First-principles data

With r2SCAN meta-GGA, we obtain for Sc₂ZnAl₂ (P4/mbm) a calculated band-gap energy of 0.00 eV. With r2SCAN+rVV10, we obtain for SnNb₂Te₄ (P2₁/c) a calculated band-gap energy of 0.00 eV.